Nb2O2F3 (C2/c), Cl substituting for O, 1 in 8 by r2SCAN → lattice parameter along the a axis 13.08 angstrom, lattice constant b 5.302 angstrom, unit cell dimension c 5.771 angstrom, mean distance between the dopant and its 3 nearest neighbours 2.341 angstrom, volumetric strain based on volume per atom 4.103 %
BiO₃Sc (001) surface (P2₁/c, No. 14), 3.8 Å thick layer by r2SCAN+rVV10 → ionization energy 6.25 eV
In₃Se₄ (R-3m, No. 166), sodium replacing indium (6-fold site), 1/12 substitution by rev-vdW-DF2 (remark: doubtful: it includes the strain energy of another functional's geometry) → substitution energy -1.01 eV
GeMoO₂ (11-20) surface (R-3m, No. 166), 5.6 Å thick layer by r2SCAN+rVV10 → γ_surf 1.20 J m-2
Mg5Zn2In (Fmmm), Cd substituting for In, 1 in 4 by r2SCAN → density of states within about 0.4 eV of the Fermi energy 0.343 states/eV per atom
B₄RuU (Cmmm, No. 65), neutral uranium vacancy, supercell of 24 atoms by HSE06 → density of states within about 0.4 eV of the Fermi energy 0.208 states/eV per atom, near-EF spin polarization 13.85 %, total spin magnetic moment of the cell 4.669 μB, largest atomic spin magnetic moment 1.597 μB
BaAgZn2 (R3m), (11-20) surface, 6.7 Å film by PBEsol → calculated band gap 0.00 eV
Ag₂AuS₄V (I-42m, No. 121) by PBEsol+DMFT → highest long-lived on-site d-electron moment in the paramagnetic (PM) phase 0.091 μB, maximum short-time (τ = 0) d-shell moment 1.772 μB, quasiparticle mass enhancement factor m*/mb 1.097
Co₂P₂Y (100) surface (P4/nmm, No. 129), 7.7 Å thick layer by PBEsol → γ_surf 1.68 J m-2
Ag2Se (Pnma), (010) surface, 9.6 Å film by rVV10 (remark: doubtful: it includes the strain energy of another functional's geometry) → γ_surf 0.41 J m-2
GeHfTi (P4/nmm, No. 129) by HSE06 → density of states within about 0.4 eV of the Fermi energy 0.578 states/eV per atom
PuRh₃ (Pm-3m, No. 221), neutral plutonium on the rhodium site, Pu-rich limit, 32-atom supercell by LDA (remark: doubtful: the cells may be in different spin or electronic states, so their differences needn't come from the stated change) → defect formation enthalpy ΔHf -7.01 eV
AgGeP₃Si (Cm, No. 8), iron replacing germanium, dopant: Fe, 25% by WC → density of states within about 0.4 eV of the Fermi energy 0.249 states/eV per atom, near-EF spin polarization 2.97 %
At₄Ba₄Pb, thin film exposing the (001) face, thickness t ≈ 11 Å (ordered-cell indices), I substitution at the outermost At sites by TASK → ionization energy 2.62 eV
SeTe₂Zn₃ (010) surface (Cc, No. 9), 12.6 Å thick layer by PET-OMat-S (machine-learned potential) → γ_surf 0.26 J m-2
Ag₅BiTe₆ (C2/m, No. 12), neutral tellurium vacancy (site 2 of 2), supercell of 36 atoms by r2SCAN (remark: doubtful: the cells may differ in a second way, such as a distortion that only some of them made, so their differences needn't come from the stated change) → density of states within about 0.4 eV of the Fermi energy 0.471 states/eV per atom
AuBO₂ (C2/c, No. 15) by BLYP+D3(BJ) (remark: doubtful: it relaxed to a cell whose proportions differ from the given one's by over 8%) → highest phonon frequency at q = 0 for the cell used in the calculation 1197 cm^-1
N₃Nb₂Zr (R32, No. 155), neutral niobium vacancy (site 1 of 2), supercell of 48 atoms by r2SCAN+SOC → density of states within about 0.4 eV of the Fermi energy 0.354 states/eV per atom
CSi₁₃ (Imm2, No. 44), neutral silicon vacancy (site 1 of 7), C-rich limit, 28-atom supercell by PBEsol → defect formation enthalpy ΔHf 2.45 eV
C₄TaZr₄ (I4/m, No. 87) by PBEsol → mean atomic volume 13.7 Å³/atom
EuHfS₃ (100) surface (Pnma, No. 62), 14.1 Å thick layer by PBEsol → γ_surf 0.75 J m-2
Ga2TeSe (C2/m) by PET-OMAD-S+D3(BJ) (machine-learned potential) → VRH shear modulus G 20.17 GPa, VRH-averaged elastic modulus E 50.92 GPa, Poisson's ratio (Voigt–Reuss–Hill average) 0.263
L10 FeNi (110) surface, 3.5 Å thick layer by mBEEF → work function 4.57 eV
Al₄CuNi₃ (Im-3m, No. 229), neutral aluminum on the copper site, 32-atom cell, chemical potentials of the pure elements by MACE-MPA-0 (machine-learned potential) → defect formation enthalpy ΔHf 1.25 eV
K2Sc2Bi2Se (I4/mmm), Sb substituting for Se, 1 in 5 by HSE06 (remark: doubtful: it includes the strain energy of another functional's geometry) → substitution energy 2.87 eV
Al₂O₈SnW (Cm, No. 8), antimony replacing tin, 1/4 substitution by mBEEF (remark: doubtful: it includes the strain energy of another functional's geometry) → substitution energy 0.94 eV
AgInZn (P3m1, No. 156), neutral silver vacancy, supercell of 27 atoms by PBEsol (remark: doubtful) → density of states within about 0.4 eV of the Fermi energy 0.325 states/eV per atom
Tl2ZnSnS4 (C2) by PBEsol → mean atomic volume 25.8 Å³/atom
SrScAs (P4/nmm), (101) surface, 11.6 Å film by PET-OMAD-S (machine-learned potential) → γ_surf 0.70 J m-2
NbMoO4 (I-4m2), neutral Nb-on-Mo antisite, 30-atom cell by r2SCAN → density of states within about 0.4 eV of the Fermi energy 0.194 states/eV per atom
Al₄Cu₃Pt₂ (P2/m, No. 10) by MS-PBEl → density of states within about 0.4 eV of the Fermi energy 0.342 states/eV per atom
AgAs₃Ge₂ (010) surface (Cc, No. 9), 18.3 Å thick layer by HSE06 → electron affinity (EA) 4.67 eV